niobium nitride NbN in I41md, No. 109
functional: PBEsol0
calculated minimum direct band gap: 1.797 eV

MgB2S4 in I4/m, No. 87
functional: r2SCAN
calculated minimum direct band gap: 2.675 eV

Cs2K2Mg4Sb3As in I4mm, No. 107
functional: HISS
calculated minimum direct band gap: 1.938 eV
directional harmonic mean hole mass ⟨1/mh*⟩⁻¹: 0.527 m₀
shear modulus (VRH average): 12.84 GPa
Young's modulus (Voigt–Reuss–Hill average): 31.66 GPa
single-crystal elastic constant C11: 53.22 GPa
single-crystal elastic constant C12: 8.64 GPa

hafnium zirconium tin sulfide Hf2ZrSnS8 in P1, No. 1
functional: HSE06+D3(BJ)
calculated minimum direct band gap: 1.646 eV